r2SCAN meta-GGA predicts that La2YGe6 [Pmm2] has a net magnetic moment of 0.0 μB/atom.